hybrid DFT (HSE06) predicts that InSb2S4Cl(10-1) (#12) (outermost layer SCl, subsurface Sb, from the bulk band edges) has an ionization potential of 6.26 eV.